DFT results

At the r2SCAN on HSE06 geometries level, B on Ga's site next to Fe on Ga's site in wurtzite GaN (P63mc) (charge -1, spin 2, about C1 symmetry, nucleus: N with 3 Ga at 1.91 Å and 1 Fe at 2.06 Å, 2.06 Å from the atom with the most spin) shows a ¹⁴N nuclear quadrupole coupling constant of -1.29 MHz and a spin density integrated over the atom's Voronoi cell of 0.075 electrons.